According to r2SCAN, interstitial B in C in Fd-3m (charge +1, Cs but nearly C2v symmetry) (remark: the structure may be metastable in r2SCAN) has a shortest B–C bond length at the defect of 1.319 Å and a total spin magnetic moment of 0 Bohr magnetons.
According to r²SCAN+rVV10, a B atom (in C2H6B; bonded to 2 C, and to Si of the surface) of reacted BMe3 (split into C2H6B (on Si) and CH3 (on Si)) on bare (100)-oriented silicon surface with asymmetric dimers in a primitive (2×2) pattern (surface coverage 0.85 nm⁻²) (remark: other products may be lower) has a B-C bond distance of 1.56 Å, an adsorbate–substrate bond distance d(B–Si) of 2.03 Å and a vertical position with respect to the top non-H surface atom prior to adsorption of 1.7 Å.